Simulation summary

## CuGaAl (P42/mmc)
DFT (r2SCAN) results
colour CIELAB (L*): 82
colour CIELAB (a*): -5
colour CIELAB (b*): -9
colour CIELAB (C*): 10

## hexagonal ZnIn2S4 (P-3m1)
hybrid DFT (HSE06) results
computed band gap: 1.01 eV
expt.: ZnIn2S4 (phase not stated): optical gap 2.58 eV (powder, direct Tauc plot, solvothermal in ethylene glycol at 120 C, diffuse reflectance)